Compound, System, Theory, Remark, "Segregation energy at the most stable site, relative to a substitutional site in bulk Si (negative = favorable segregation) [eV]"
B substituting for Si at the Σ5 (210)[001] symmetric tilt grain boundary in diamond-cubic Si, "charge -1, one solute atom per 0.99 nm²", HSE06, not checked against measurements; no finite-size charge correction, -0.17